1. orthorhombic Hg₂BeTe₃ (space group Cmc2₁), Br interstitial (Brᵢ): r²SCAN+rVV10 (remark: may include the filling of a band, with the framework broken) binding energy of an extra bromine atom to the host lattice -1.37 eV
2. monoclinic Ta₅Rh (space group C2/m), Br interstitial (Brᵢ): r2SCAN binding energy of an extra bromine atom to the host lattice -5.54 eV, effective volume of one added bromine atom 26.0 Å3, Br-induced change in net cell magnetic moment (one atom added) 0.00 Bohr magnetons
3. monoclinic Dy2O3 (space group C2/m), interstitial Br: r2SCAN (remark: with the framework broken) binding energy of an extra bromine atom to the host lattice -4.11 eV
4. rhombohedral Hf₃MoC₄ (space group R3̄m), Br interstitial (Brᵢ): r2SCAN (remark: with one C atom pushed out of its site, with the framework broken) binding energy of an extra bromine atom to the host lattice -3.96 eV
5. trigonal ordered ZnTe₀.₈Se₀.₂ (space group P3m1), Br interstitial (Brᵢ): r²SCAN+rVV10 (remark: may include the filling of a band, with the framework broken) binding energy of an extra bromine atom to the host lattice -1.63 eV
6. monoclinic GaSi₃C₃N (space group Pm), Br interstitial (Brᵢ): r2SCAN (remark: with the framework broken) binding energy of an extra bromine atom to the host lattice -10.47 eV
7. TaNi6Al (space group P63/mmc), interstitial Br: r2SCAN (remark: with the framework broken) binding energy of an extra bromine atom to the host lattice -7.15 eV
8. Ni2Sn (space group P63/mmc), interstitial Br: r2SCAN (remark: for that concentration alone, with the framework broken) binding energy of an extra bromine atom to the host lattice -0.92 eV
9. orthorhombic BiIn₂Te₃ (space group Immm), Br interstitial (Brᵢ): r2SCAN (remark: sensitive to the k-mesh) binding energy of an extra bromine atom to the host lattice -0.65 eV
10. monoclinic Mg₂ZnTe₃ (space group Cc), Br interstitial (Brᵢ): r²SCAN+rVV10 binding energy of an extra bromine atom to the host lattice -0.93 eV, effective volume of one added bromine atom 28.0 Å3, Br-induced change in net cell magnetic moment (one atom added) 1 Bohr magnetons
11. GdYO2 (space group P63/mmc), interstitial Br: r2SCAN (remark: with one O atom pushed out of its site, with the framework broken) binding energy of an extra bromine atom to the host lattice 0.71 eV
12. monoclinic Sr₃W₂O₉ (space group C2/c), Br interstitial (Brᵢ): r2SCAN (remark: for that concentration alone, with the framework broken) binding energy of an extra bromine atom to the host lattice -4.03 eV
13. tetragonal Nb₄O₅ (space group P4₂/nmc), Br interstitial (Brᵢ): r2SCAN (remark: may include the filling of a band) binding energy of an extra bromine atom to the host lattice -5.43 eV
14. cubic Gd₃Ga₅O₁₂ (space group Ia3̄d), Br interstitial (Brᵢ): r2SCAN (remark: with the framework broken) binding energy of an extra bromine atom to the host lattice -6.21 eV
15. tetragonal YTaPt₆ (space group P4/mmm), Br interstitial (Brᵢ): r2SCAN binding energy of an extra bromine atom to the host lattice -7.45 eV, effective volume of one added bromine atom 34.6 Å3, Br-induced change in net cell magnetic moment (one atom added) 0.00 Bohr magnetons
16. zeta-Fe2N-type V₂C, Br interstitial (Brᵢ): r2SCAN (remark: with the framework broken) binding energy of an extra bromine atom to the host lattice -4.62 eV